First-principles data

* fluorite-type CoSi2 (110), 5.6 Å film: PBE E_vac − E_F 4.88 eV; vs experimental value: CoSi2 (Fm-3m): work function = 4.4 eV
* MoVN2 (11-20) (space group P63/mmc), 6.9 Å film: PBE E_vac − E_F 3.85 eV
* IrZr2 (101) (space group I4/mcm), 10.6 Å film: LDA E_vac − E_F 3.49 eV
* SnO, Sb at the Sn position in a sheet, 25% Sb: MS2 (remark: doubtful) E_vac − E_F 2.95 eV